amorphous InGaZnO4 generated with a cooling rate of 3 K/ps, O atom (bonded to 1 Ga and 2 Zn at 1.82 to 1.96 Å), quenched, defect-free, sample ID 7 / LAK on r2SCAN geometries (remark: such values missed their lab check; a learned potential made the glass) / ¹⁷O quadrupole coupling C_Q (eQV_zz/h): 4.84 MHz